r²SCAN run on hafnium carbide (Fm-3m, #225), Moᵢ (remark: not checked against measurements) finished: solution energy (against bulk Mo) = 9.76 eV
RPBE on rescaled r2SCAN geometries run on Zr (P63/mmc), B trapped at a vacancy, B next to 6 Zr, including the vacancy's formation, B taken from B2H6 with release of H2 (remark: not checked against measurements; a site further from the vacancy may bind it more) finished: solution energy (without zero-point energy) = 1.63 eV, solution energy (with zero-point energy from r2SCAN) = 1.30 eV
optB86b-vdW on r2SCAN geometries run on ditungsten carbide (P-31m, #162), Rh(W), chemical potentials bounded by the elemental phases or spontaneous vacancy formation, competing compounds not considered (remark: not checked against measurements) finished: solution energy (W-rich, Rh from bulk Rh) = 0.66 eV, solution energy (C-rich, Rh from bulk Rh) = 0.58 eV
RPBE on r2SCAN geometries run on titanium monosilicide (Pnma, #62), La(Ti) (remark: not checked against measurements) finished: solution energy (against bulk La and bulk Ti) = 2.91 eV
RPBE on r2SCAN geometries run on RhAl (Pm-3m), Ru on Al's site (remark: not checked against measurements) finished: solution energy (against bulk Ru and bulk Al) = 3.50 eV
optB86b-vdW on r2SCAN geometries run on PtAl2 (Fm-3m), Os on Al's site (remark: not checked against measurements) finished: solution energy (against bulk Os and bulk Al) = 2.75 eV
PBEsol on r2SCAN geometries run on tantalum nitride (P-62m, #189), Be(Ta), most stable of the symmetry-inequivalent sites, chemical-potential limits from the pure elements or the onset of spontaneous vacancies, other compounds neglected (remark: not checked against measurements; may not be converged with the cell's size) finished: solution energy (Ta-rich, Be from bulk Be) = 2.17 eV, solution energy (N-rich, Be from bulk Be) = -0.52 eV
optB86b-vdW on r2SCAN geometries run on ditantalum nitride (P-31m, #162), Zn(N), energetically preferred site among the inequivalent ones (remark: not checked against measurements) finished: solution energy (against bulk Zn and N2) = 6.83 eV
r²SCAN run on niobium nitride (P-6m2, #187), Os(N), chemical potentials bounded by the elemental phases or spontaneous vacancy formation, competing compounds not considered (remark: not checked against measurements; may not be converged with the cell's size) finished: solution energy (Nb-rich, Os from bulk Os) = 8.44 eV, solution energy (N-rich, Os from bulk Os) = 11.10 eV
RPBE on r2SCAN geometries run on iridium oxide (P4₂/mnm, #136), Coᵢ (remark: not checked against measurements) finished: solution energy (against bulk Co) = 2.61 eV
r²SCAN run on interstitial Mg in borosilicate glass at 4 B : 15 Si, charge state 0, averaged over the lowest-energy site in each cell (remark: not checked against measurements; the glass is a bond-switching model) finished: solution energy (against bulk Mg) = 0.84 eV, solution energy (against a free Mg atom) = -0.87 eV
r²SCAN run on zirconium carbide (Fm-3m, #225), Na(Zr), chemical potentials bounded by the elemental phases or spontaneous vacancy formation, competing compounds not considered (remark: not checked against measurements) finished: solution energy (Zr-rich, Na from bulk Na) = 6.20 eV, solution energy (C-rich, Na from bulk Na) = 5.06 eV
RPBE on r2SCAN geometries run on divanadium nitride (P-31m, #162), Ta(V) (remark: not checked against measurements) finished: solution energy (against bulk Ta and bulk V) = 0.43 eV
PBE0-D3(BJ) on r2SCAN+rVV10 geometries run on amorphous ZrSiO₄ network, one triplet O2 molecule, lowest-energy site in one cell, centered 2.52 Å from the nearest atom of the pristine glass, shortest O–O contact 2.63 Å (remark: not checked against measurements; a learned potential made the glass; bonds of the glass change; the search can miss sites where the gas takes an electron or reacts) finished: solution energy (from the free gas, negative if bound) = 0.18 eV
r²SCAN run on vanadium aluminum carbide (P6₃/mmc, #194), La(Al) (remark: not checked against measurements; may not be converged with the cell's size) finished: solution energy (against bulk La and bulk Al) = 3.78 eV
r²SCAN run on nickel monosilicide (Pnma, #62), Os(Ni), chemical potentials bounded by the elemental phases or spontaneous vacancy formation, competing compounds not considered (remark: not checked against measurements) finished: solution energy (Ni-rich, Os from bulk Os) = 0.33 eV, solution energy (Si-rich, Os from bulk Os) = -0.61 eV